* HfSn3O8 (space group #47), strained +1.5% in shear between [100] and [001]: PET-MAD-S 1.6 (machine-learned potential) energy relative to the unstrained cell 0.768 meV/atom, shear stress 1.400 GPa
* Zr3Ti4N7 (space group #160), +3% [0001] uniaxial strain, lateral dimensions fixed: MACE-MPA-0 (machine-learned potential) energy relative to the unstrained cell 12.13 meV/atom, uniaxial stress, positive in tension 11.74 GPa
* CaSn3O4, 2D form, +2% in-plane biaxial strain: GGA-PBE energy relative to the unstrained cell 4.245 meV/atom, mean in-plane stress, positive in tension 0.972 N/m
* HfTi2VO8 (space group #6), +1.6% strain applied along the [100] axis: PET-OMat-S+D3(BJ) (machine-learned potential) energy relative to the unstrained cell 1.332 meV/atom, uniaxial stress, positive in tension 2.435 GPa
* MgSiO3 (space group R3c), -2.4% uniaxial strain along [1-100]: r²SCAN energy relative to the unstrained cell 6.607 meV/atom, uniaxial stress, positive in tension -10.65 GPa
* ReMoO6 (space group #25), -1.5% strain applied along the [010] axis: MACE-MPA-0 (machine-learned potential) energy relative to the unstrained cell 3.901 meV/atom, uniaxial stress, positive in tension -5.762 GPa
* Ga2S2Se (space group #44), (100) plane strained biaxially by +2.4%: GGA-PBE energy relative to the unstrained cell 4.339 meV/atom, mean in-plane stress, positive in tension 1.369 GPa
* LaYAl2O6 (space group #121), -4.5% strain applied along the [001] axis: r²SCAN energy relative to the unstrained cell 22.64 meV/atom, uniaxial stress, positive in tension -15.85 GPa
* LaNiBN (space group #129), (100) plane strained biaxially by +3%: PET-MAD-S 1.6 (machine-learned potential) energy relative to the unstrained cell 14.36 meV/atom, mean in-plane stress, positive in tension 5.840 GPa
* TaNbSe8 (space group #89), +2.4% (001) biaxial strain, out-of-plane dimension fixed: PET-OMAD-S (machine-learned potential) energy relative to the unstrained cell 9.174 meV/atom, mean in-plane stress, positive in tension 2.618 GPa
* LiHS (space group #26), -1% strain applied along the [010] axis: MACE-MPA-0 (machine-learned potential) energy relative to the unstrained cell 0.175 meV/atom, uniaxial stress, positive in tension -0.359 GPa
* Sc3BSn (space group Pm-3m), +1% uniaxial strain along [111]: LDA energy relative to the unstrained cell 0.924 meV/atom, uniaxial stress, positive in tension 1.580 GPa
* tennantite (Cu12As4S13), +2% (001) biaxial strain, out-of-plane dimension fixed: PET-OMAD-S (machine-learned potential) energy relative to the unstrained cell 6.750 meV/atom, mean in-plane stress, positive in tension 2.829 GPa
* Cs2SnI6 double perovskite, -2.25% [111] uniaxial strain, lateral dimensions fixed: PET-OMat-S (machine-learned potential) energy relative to the unstrained cell 1.155 meV/atom, uniaxial stress, positive in tension -0.354 GPa
* Zn2SeTe (space group #115), +2% [110] uniaxial strain, lateral dimensions fixed: PET-MAD-S 1.6+D3(BJ) (machine-learned potential) energy relative to the unstrained cell 2.264 meV/atom, uniaxial stress, positive in tension 1.475 GPa
* InGa3Se3S (space group #156), (0001) plane strained biaxially by +2%: rev-vdW-DF2 energy relative to the unstrained cell 5.618 meV/atom, mean in-plane stress, positive in tension 1.799 GPa